First-principles data

WV2SnS8 (P2/m)
functional: HISS
largest spin moment on one atom: 1.888 μB

MgVO3 (Cmcm), (100) in-plane biaxial strain of +0.8%
functional: DFT-PBEsol
largest spin moment on one atom: 0.692 μB
energy relative to the unstrained cell: 1.363 meV/atom
mean in-plane stress, positive in tension: 2.061 GPa

HfVPtS6 (Cm)
functional: hybrid DFT (HSE06)
largest spin moment on one atom: 1.148 μB

Cu2CdSnO4 (C2)
functional: LDA+U
largest spin moment on one atom: 0.639 μB

C12H12Br2Cl2CuN2 (P-1), -1.5% biaxial strain in the (001) plane
functional: N12-SX
largest spin moment on one atom: 0.599 μB

C4H12CuN2O6 (C2/c)
functional: HSEsol
largest spin moment on one atom: 0.738 μB

MnNiSe2O8 (P-3m1)
functional: rev-vdW-DF2+U+SOC
remark: not the ground state
largest spin moment on one atom: 4.676 μB
largest orbital moment on one atom, in size: 0.198 μB

TiMn2Pt (P4/mmm), ferromagnetic alignment
functional: DFT-PBEsol
largest spin moment on one atom: 2.072 μB
density of states within about 0.4 eV of the Fermi level: 1.152 states/eV per atom
spin polarisation near the Fermi level: -32.78 %

cubic Mn3B7O13Br, 120-degree spin ordering
functional: PBEsol+U
largest spin moment on one atom: 4.163 μB
energy relative to the parallel start: -0.649 meV per Mn atom

LaFe7O12 (Im-3)
functional: DFT-PBEsol
remark: doubtful
largest spin moment on one atom: 2.604 μB

trigonal K3ErV2O8
functional: mBEEF
largest spin moment on one atom: 2.782 μB

LiOsCl6 (R-3m), at p = 1 GPa
functional: DFT (r2SCAN)
largest spin moment on one atom: 2.086 μB